crystal & space group & case & theory & remark & isotropic ¹¹⁵In hyperfine coupling a [MHz] & axial ¹¹⁵In hyperfine coupling b (A∥ = a + 2b) [MHz] \\
\hline
bixbyite In$_2$O$_3$ & - & scandium-for-indium substitution, charge +1, spin 1/2, on the In site with 6 O at a mean 2.19 Å, about C1 symmetry, nucleus: In with 6 O at 2.13 to 2.30 Å, 4.87 Å from the atom with the most spin & HSE06 hybrid DFT & the isotropic part lacks core polarization & -52.8 & 1.10 \\
InGaZnO$_4$ & P2/m & gallium self-interstitial, Ga and Zn ordered in rows, charge +2, spin 1/2, about Cs symmetry, nucleus: In with 4 O at 2.07 to 2.12 Å, 2 Ga at 2.47 to 2.92 Å and 2 Zn at 2.89 Å, part of the defect and with the most spin & PBEsol on HSE06 geometries & this charge is never the stable one; the isotropic part lacks core polarization & 2608 & 44.9 \\